First-principles data

When Si: silicon with 3 N added and 1 Si removed, in charge state +1, structure a344b0 is calculated with PBEsol, the energy referenced to the starting point is -1.31 eV.